Simulation summary

At the r2SCAN level, orthorhombic AlGe₅ in Imm2 shows an E_f of 0.1 eV atom⁻¹.